formula, system, method, remark, initial-state O 1s binding energy relative to the average for oxygen in the defect-free film [eV], initial-state oxygen 1s core-electron binding energy minus that of the same atom without the defect [eV]
a-InGaZnO4 cooled at a rate of 3 × 10¹² K/s, "O atom (bonded to 2 In and 1 Ga; 3.75 Å from the defect) at interstitial H (charge +1; as a hydroxyl; nearest metals Zn at 2.4 Å, Zn at 2.4 Å, In at 2.5 Å, Ga at 2.6 Å and Ga at 2.9 Å)", r²SCAN, "not checked against measurements; a learned potential made the glass; includes a lasting rearrangement of the glass; without the cell's charged background, about 0.2 eV higher per unit of positive charge; with the core hole its sign may differ", -0.96, 0.14